formula, symmetry, theory, remark, TaGe₂–NbGe₂ mixing energy (P6222 endmembers as reference) [meV per atom]
Ta₂NbGe₆, C222, DFT (LDA), doubtful: it includes the strain energy of another functional's geometry, -1.063